{"formula": "electron-induced ion-pair dissociation of gaseous CF3CHO into HCO⁺ and CF3⁻", "case": "parent molecule: trifluoroacetaldehyde", "xc": "PBE0-D3(BJ)//ωB97X-D3(BJ)", "remark": "not checked against measurements", "0 K thermochemical threshold energy [eV]": 10.29}
{"formula": "SiI–ScSi(010) adsorption system (scandium/silicon surface termination, Miller indices in the c < a < b setting)", "xc": "RPBE//rev-vdW-DF2", "remark": "the same calculation in rev-vdW-DF2 missed its lab check; the program warned about an electronic state; some starts fell apart, so it may be short-lived", "ΔEf (vs. SiH4(g), HI(g), H2(g)) [eV]": -1.72}
{"formula": "non-crystalline SiO2 with 4.1 surface OH groups per square nanometer", "case": "reaction O-H* + Mo(NMe2)4 → O-Mo(NMe2)3* + HNMe2 (Mo(NMe2)4 = tetrakis(dimethylamido)molybdenum) at a full inhibitor layer of (dimethylamino)trimethylsilane (bound by SiMe3(NMe2) + H* → SiC3H9* + C2H7N; 2.8 per nm²), less one molecule per cell,, 1.45 nm² cell", "xc": "HSE06-D3(BJ)//r2SCAN+rVV10", "remark": "not checked against measurements; from a constrained structure, not a true saddle; its electronic state is in doubt; one patch of a glass that a learned potential made; the slab has a lower form", "saddle-point energy relative to the isolated reactants [eV]": 0.32, "barrier height measured from the adsorbed state [eV]": 1.09}
{"formula": "Chevrel phase LiMo6Se8", "sg": "R-3", "case": "r2SCAN structure", "xc": "hybrid DFT (HSE06)", "ρλ along the a axis at constant λ [×10⁻¹⁶ Ω m²]": 42.0, "(ρ₀λ)_c, constant mean free path [×10⁻¹⁶ Ω m²]": 59.9, "product of bulk resistivity and electron mean free path ρ0λ (constant λ, conductivity averaged over directions) [×10⁻¹⁶ Ω m²]": 46.6}
{"formula": "gaseous W(CO)5(NH3)", "case": "name: amminepentacarbonyltungsten", "xc": "ωB97M-V//ωB97X-D3(BJ)", "RMS radius of the excess-electron orbital in the relaxed anion [angstrom]": 2.9}
{"formula": "loss of the acac ligand from Al(acac)(CH3)2* yielding Al(CH3)2* + acac* on the Al/Sc termination of Al3Sc(111)", "case": "acac: acetylacetonate", "xc": "rev-vdW-DF2", "remark": "an earlier saddle may be higher", "TS Al···O distance (bond cleavage) [angstrom]": 2.56, "magnitude of the TS imaginary frequency with the slab atoms held fixed [cm⁻¹]": 55, "Bader charge on the adsorbate in the transition state (net) [e]": -2.46, "E_ZPE(TS) − E_ZPE(IS) [eV]": -0.02}
{"formula": "reaction Ta(N(CH3)2)5(g) + 2 SiCl4(g) + 3/2 H2(g) → TaSi2(s) + 5 HCN(g) + 5 CH4(g) + 8 HCl(g)", "xc": "optB88-vdW//rev-vdW-DF2", "remark": "this method missed its lab check, putting depositions too far uphill", "reaction energy (electronic) [eV]": 12.58, "reaction free energy ΔG(T = 200 °C, pi = 1 bar for each gas) [eV]": 1.66, "reaction free energy ΔG(T = 300 °C, pi = 1 bar for each gas) [eV]": -0.35, "reaction free energy ΔG(T = 400 °C, pi = 1 bar for each gas) [eV]": -2.35}
{"formula": "benzaldehyde adsorbed on bare Cu2O(111)", "case": "coverage 0.81 per nm², intact", "xc": "HSE06-D3//r2SCAN+rVV10", "adsorption energy E_ads (negative = exothermic) [eV]": -1.46}
{"formula": "substitutional S at a lattice site 0.7 Å below the stepped Rh(211) surface", "case": "S relaxes off the site", "xc": "rev-vdW-DF2", "remark": "this method missed its lab check on pure metals; metastable, as a structure with a displaced host atom lies over 1 eV lower; reference state: run without spin, though it may be magnetic", "impurity segregation energy, E(this site) − E(same site type 4.5 Å deep) [eV]": -2.01}
{"formula": "O vacancy in an a-HfO2 stack contacted on both sides by TaN(001) electrodes", "case": "2.1 Å from the electrode's outer plane at interface 1, at a site bonded to 3 Hf + 1 Ta, 8.0×10¹³ per cm²", "xc": "DFT (r2SCAN)", "remark": "one site in one model", "Bader electrons gained by the electrode from the defect": 0.40, "closest Hf-Hf approach across the vacancy [angstrom]": 3.26}
{"formula": "ScAuAl", "sg": "P-62c", "case": "r2SCAN structure", "xc": "hybrid DFT (HSE06)", "G/A (ballistic) across (0001) [×10¹⁵ S/m²]": 0.323, "G/A (ballistic) across (10-10) [×10¹⁵ S/m²]": 0.189, "G/A (ballistic) across (11-20) [×10¹⁵ S/m²]": 0.182, "G/A (ballistic) across (10-11) [×10¹⁵ S/m²]": 0.289}
{"formula": "gas-phase ion-pair formation e⁻ + Ir(Me-amd)(cod) → Ir(Me-amd)⁻ (rearranged) + cod⁺ + e⁻", "case": "Me-amd: N,N'-dimethylacetamidinato, cod: 1,5-cyclooctadiene", "xc": "r2SCAN-D4//ωB97X-D3(BJ)", "remark": "not checked against measurements; includes a large, rough spin-orbit shift", "0 K thermochemical threshold energy [eV]": 12.54}